DFT results

- bismuth telluride (P2<sub>1</sub>/m): HSE06 calculated energy gap 1.36 eV [experimental value: Bi2Te3 (tellurobismuthite, R-3m): band gap = 0.15 eV]